GaInAuCa (Amm2)
functional: DFT (r2SCAN)
elastic constant (C11): 98.1 GPa
elastic constant (C12): 59.2 GPa
elastic constant (C13): 35.0 GPa
elastic constant (C22): 126 GPa
elastic constant (C23): 43.8 GPa
elastic constant (C33): 119 GPa

AgNi₈La₃ (R3m)
functional: DFT (r2SCAN)
elastic constant (C11): 173 GPa
elastic constant (C12): 96.5 GPa
elastic constant (C13): 83.5 GPa
elastic constant (C33): 176 GPa
elastic constant (C44): 31.6 GPa
elastic constant (C14): -5.8 GPa

Tb2Ir3Ge5 (Ibam)
functional: DFT (r2SCAN)
elastic constant (C44): 74.4 GPa
elastic constant (C55): 39.7 GPa
elastic constant (C66): 72.9 GPa

Pd₂HfSc (Fm3̄m)
functional: DFT (r2SCAN)
elastic constant (C11): 176 GPa
elastic constant (C12): 123 GPa
elastic constant (C44): 45.0 GPa

Mo₄Nb₃Ti (Pmmm)
functional: DFT (r2SCAN)
elastic constant (C11): 335 GPa
elastic constant (C12): 153 GPa
elastic constant (C13): 150 GPa
elastic constant (C22): 274 GPa
elastic constant (C23): 204 GPa
elastic constant (C33): 284 GPa

MoVTi₃ (P2₁/m)
functional: DFT (r2SCAN)
elastic constant (C44): 49.5 GPa
elastic constant (C55): 56.5 GPa
elastic constant (C66): 48.3 GPa
elastic constant (C15): 3.4 GPa
elastic constant (C25): 3.7 GPa
elastic constant (C35): 0.1 GPa

Sn₃ZnRh₄Sr₂ (P4̄m2)
functional: DFT (r2SCAN)
elastic constant (C11): 139 GPa
elastic constant (C12): 65.8 GPa
elastic constant (C13): 90.4 GPa
elastic constant (C33): 134 GPa
elastic constant (C44): 33.5 GPa
elastic constant (C66): 34.8 GPa

InRu₄Zr₅ (P4/mmm)
functional: DFT (r2SCAN)
elastic constant (C11): 315 GPa
elastic constant (C12): 74.5 GPa
elastic constant (C13): 117 GPa
elastic constant (C33): 170 GPa
elastic constant (C44): 68.6 GPa
elastic constant (C66): 64.4 GPa

Ta₂OTe₄Br₁₀ (P1̄)
functional: r²SCAN+rVV10
elastic constant (C11): 28.9 GPa
elastic constant (C12): 11.9 GPa
elastic constant (C13): 11.2 GPa
elastic constant (C22): 31.5 GPa
elastic constant (C23): 17.9 GPa
elastic constant (C33): 26.6 GPa

RuMg₂H₄ (Cmcm)
functional: DFT (r2SCAN)
elastic constant (C44): 57.0 GPa
elastic constant (C55): 47.7 GPa
elastic constant (C66): 55.8 GPa

Mg₂Ca₆Ba (C2/m)
functional: DFT (r2SCAN)
elastic constant (C44): 14.8 GPa
elastic constant (C55): 11.8 GPa
elastic constant (C66): 16.7 GPa
elastic constant (C15): -6.1 GPa
elastic constant (C25): -0.5 GPa
elastic constant (C35): 7.0 GPa

CuP2Se (Pbca)
functional: r²SCAN+rVV10
elastic constant (C11): 161 GPa
elastic constant (C12): 25.6 GPa
elastic constant (C13): 24.5 GPa
elastic constant (C22): 126 GPa
elastic constant (C23): 23.0 GPa
elastic constant (C33): 52.9 GPa

Ba₃Ge₄P₆ (P2₁/m)
functional: r²SCAN+rVV10
elastic constant (C44): 20.3 GPa
elastic constant (C55): 48.6 GPa
elastic constant (C66): 24.4 GPa
elastic constant (C15): -1.4 GPa
elastic constant (C25): 0.5 GPa
elastic constant (C35): -0.1 GPa

Al₅IrLa (P4/mmm)
functional: DFT (r2SCAN)
elastic constant (C11): 207 GPa
elastic constant (C12): 38.5 GPa
elastic constant (C13): 43.4 GPa
elastic constant (C33): 201 GPa
elastic constant (C44): 68.8 GPa
elastic constant (C66): 56.6 GPa

La4MgGa (Pm)
functional: DFT (r2SCAN)
elastic constant (C46): 7.8 GPa

Al₈Zr₃Y (R3m)
functional: DFT (r2SCAN)
elastic constant (C11): 234 GPa
elastic constant (C12): 47.5 GPa
elastic constant (C13): 51.6 GPa
elastic constant (C33): 225 GPa
elastic constant (C44): 97.1 GPa
elastic constant (C14): 4.9 GPa

Zn3Ga3Al2 (P-1)
functional: DFT (r2SCAN)
elastic constant (C11): 97.3 GPa
elastic constant (C12): 57.5 GPa
elastic constant (C13): 58.4 GPa
elastic constant (C22): 108 GPa
elastic constant (C23): 50.5 GPa
elastic constant (C33): 116 GPa

Ag4InF7 (P-1)
functional: DFT (r2SCAN)
elastic constant (C44): 7.1 GPa
elastic constant (C55): 25.6 GPa
elastic constant (C66): 5.2 GPa
elastic constant (C14): -0.8 GPa
elastic constant (C15): 27.0 GPa
elastic constant (C16): -1.1 GPa

ScCuAl (Imma)
functional: DFT (r2SCAN)
elastic constant (C44): 68.5 GPa
elastic constant (C55): 66.0 GPa
elastic constant (C66): 62.3 GPa

LaRuCu (Imma)
functional: DFT (r2SCAN)
elastic constant (C44): 42.8 GPa
elastic constant (C55): 36.3 GPa
elastic constant (C66): 16.0 GPa

ordered ZnSnSb₀.₅P₁.₅ (C2)
functional: r²SCAN+rVV10
elastic constant (C11): 119 GPa
elastic constant (C12): 50.8 GPa
elastic constant (C13): 35.0 GPa
elastic constant (C22): 102 GPa
elastic constant (C23): 50.7 GPa
elastic constant (C33): 116 GPa

Ag₂CoLa₈ (C2/m)
functional: DFT (r2SCAN)
elastic constant (C11): 42.3 GPa
elastic constant (C12): 16.9 GPa
elastic constant (C13): 22.9 GPa
elastic constant (C22): 49.9 GPa
elastic constant (C23): 25.7 GPa
elastic constant (C33): 43.1 GPa

LaSrAsO (Pmc2₁)
functional: r²SCAN+rVV10
remark: elastically unstable
elastic constant (C11): 87.0 GPa
elastic constant (C12): 47.9 GPa
elastic constant (C13): 32.6 GPa
elastic constant (C22): 66.0 GPa
elastic constant (C23): 34.1 GPa
elastic constant (C33): 108 GPa

Ag₂MgSe₂O₆ (C2/m)
functional: DFT (r2SCAN)
remark: elastically unstable
elastic constant (C11): 140 GPa
elastic constant (C12): 40.2 GPa
elastic constant (C13): 74.2 GPa
elastic constant (C22): 165 GPa
elastic constant (C23): 38.9 GPa
elastic constant (C33): 111 GPa

C₆H₁₀CdCl₄N₂ (P2₁/c)
functional: r²SCAN+rVV10
elastic constant (C44): 9.8 GPa
elastic constant (C55): 10.4 GPa
elastic constant (C66): 10.4 GPa
elastic constant (C15): -5.8 GPa
elastic constant (C25): -0.2 GPa
elastic constant (C35): -2.1 GPa

In₂Co₂Y₂C (C2/m)
functional: DFT (r2SCAN)
elastic constant (C46): 2.5 GPa

AlMn₃C₂ (P6₃/mmc)
functional: DFT (r2SCAN)
elastic constant (C11): 371 GPa
elastic constant (C12): 102 GPa
elastic constant (C13): 87.5 GPa
elastic constant (C33): 315 GPa
elastic constant (C44): 99.9 GPa

Pd₂Y₂O₅ (P4₂/m)
functional: DFT (r2SCAN)
elastic constant (C16): 43.0 GPa

C₉H₂₀LiN₃O₂S (P1̄)
functional: r²SCAN+rVV10
elastic constant (C24): 1.7 GPa
elastic constant (C25): -0.6 GPa
elastic constant (C26): 0.3 GPa
elastic constant (C34): -0.8 GPa
elastic constant (C35): -0.2 GPa
elastic constant (C36): 0.3 GPa

BaNb2Xe5F22 (Fmmm)
functional: DFT (r2SCAN)
remark: elastically unstable
elastic constant (C44): 8.7 GPa
elastic constant (C55): 10.8 GPa
elastic constant (C66): -0.8 GPa

Rb2CaP2O6 (R-3m)
functional: DFT (r2SCAN)
elastic constant (C11): 138 GPa
elastic constant (C12): 44.2 GPa
elastic constant (C13): 43.7 GPa
elastic constant (C33): 105 GPa
elastic constant (C44): 31.8 GPa
elastic constant (C14): -10.8 GPa

BiCe₂Rb₃Se₆ (C2/m)
functional: r²SCAN+rVV10
elastic constant (C46): 10.7 GPa